Computed values

The reaction NH* → N* + H* (decomposition of an adsorbed fragment; the group's H moves to a surface Ge atom that is bonded to its site) bridging neighbouring atoms of two dimers in one row (Ge and Ge) on otherwise bare Ge(001)-(2×1) (lateral cell area of 2.56 nm²) was studied in r²SCAN+rVV10 (remark: the surface rearranged as it relaxed), where its H-Ge bond length of the newly formed bond in the product equals 1.54 angstrom.